Simulation summary

We ran DFT-r2SCAN on cubic YbAg₂ [Fd3̄m] and found that its density ρ is 10.19 g/cm^3, its mean NN distance is 2.981 Å, its a is 7.973 Å and its average nearest-neighbor distance at the 6-coordinate Ag site is 2.819 Å.
When trigonal Ga₂Bi₂S₅ [P3̄m1] is calculated with r2SCAN+rVV10, the density ρ is 5.935 g/cm^3, the mean NN distance is 2.668 Å, the a is 3.896 Å, the lattice parameter c is 15.28 Å and the average distance from the S site to its first coordination shell is 2.743 Å.
We ran DFT-PBEsol on tetragonal Mn₂AlSi [I4/mmm] (alternating spin-up and spin-down (100) planes) and found that its density ρ is 5.699 g/cm^3 and its mean NN distance is 2.537 Å.
When tetragonal HfCr₄Ga₃ [P4/mmm] is calculated with DFT-PBEsol, the density ρ is 8.712 g/cm^3, the mean NN distance is 2.614 Å, the a is 3.081 Å, the lattice parameter c is 11.96 Å and the average distance from the Ga site to its first coordination shell is 2.758 Å.
We ran DFT-PBEsol on orthorhombic UGa [Cmmm] (starting from the Cmcm structure) and found that its density ρ is 13.42 g/cm^3, its mean NN distance is 2.602 Å, its a is 5.350 Å, its cell length b is 10.67 Å, its lattice parameter c is 5.337 Å and its minimum pair distance r_min around Ga sites is 2.638 Å.
When monoclinic Hf₂Sn₃Te₁₀ [C2/m] is calculated with r2SCAN+D3(BJ), the density ρ is 6.825 g/cm^3, the mean NN distance is 2.896 Å, the a is 15.22 Å, the cell length b is 3.976 Å, the lattice parameter c is 16.03 Å and the ∠(a, c) of the conventional cell is 93.66 °.
When orthorhombic Zr₃AlTe [Cmcm] is calculated with DFT-r2SCAN, the density ρ is 5.803 g/cm^3, the mean NN distance is 2.851 Å, the a is 4.112 Å, the cell length b is 13.48 Å, the lattice parameter c is 8.844 Å and the average nearest-neighbor distance at the 6-coordinate Te site is 2.972 Å.
We ran r2SCAN+rVV10 on trigonal PtNbMoS₆ [P3m1] and found that its density ρ is 5.611 g/cm^3, its mean NN distance is 2.428 Å, its a is 3.397 Å, its lattice parameter c is 17.07 Å and its average nearest-neighbor distance at the 6-coordinate Nb site is 2.479 Å.
We ran DFT-PBEsol on rhombohedral Ru₂HfVN₄ [R3m] and found that its density ρ is 10.16 g/cm^3, its mean NN distance is 2.046 Å, its a is 3.149 Å, its lattice parameter c is 27.84 Å and its average nearest-neighbor distance at the 6-coordinate Ru site is 2.172 Å.
We ran DFT-r2SCAN on hexagonal Ta₆Bi₂P [P6̄2m] and found that its density ρ is 15.07 g/cm^3, its mean NN distance is 2.659 Å, its a is 7.543 Å, its lattice parameter c is 3.431 Å and its average distance from the Ta site to its first coordination shell is 2.848 Å.
When orthorhombic Ba₂SnSb₂ [Immm] is calculated with DFT-r2SCAN, the density ρ is 5.817 g/cm^3, the mean NN distance is 3.289 Å, the a is 4.855 Å, the cell length b is 7.282 Å, the lattice parameter c is 10.29 Å and the average nearest-neighbor distance at the 9-coordinate Sb site is 3.465 Å.
When CeAu2Sn2 [I4/mmm] is calculated with DFT-PBEsol, the density ρ is 10.89 g/cm^3, the mean NN distance is 2.866 Å, the a is 4.614 Å, the lattice parameter c is 11.05 Å and the average nearest-neighbor distance at the 5-coordinate Sn site is 2.703 Å.